Computed values

HSE06+D3(BJ) run on S substituting for O near the interface of amorphous Al2O3 on single-layer MoS2, interface 1, depth 3.6 Å into a-Al2O3, 3 aluminum neighbors (remark: one site in one model; a metastable level; includes a wider rearrangement of the stack; not converged with the cell's size; this method missed its lab check) finished: (+2/+1) charge transition level above the VBM of monolayer MoS2 = 1.10 eV, (+2/+1) charge transition level relative to the monolayer MoS2 CBM, measured downward = 1.02 eV, +2/+1 CTL referenced to the VBM of amorphous Al2O3 = 1.80 eV, trap depth below the conduction band of amorphous Al2O3, +2/+1 transition = 3.64 eV
HSE06+D3(BJ) run on interstitial H near the interface of amorphous SiO2 on monolayer MoS2, 0.4 Å into the monolayer MoS2 from interface 2, bonded to 1 O at charge +1, bonded to 1 S at charge -1 (remark: one site in one model; a metastable level; this method missed its lab check) finished: (0/-1) charge transition level above the VBM of monolayer MoS2 = 1.86 eV, (0/-1) charge transition level relative to the monolayer MoS2 CBM, measured downward = 0.26 eV, 0/-1 CTL referenced to the VBM of amorphous SiO2 = 4.63 eV, trap depth below the conduction band of amorphous SiO2, 0/-1 transition = 2.84 eV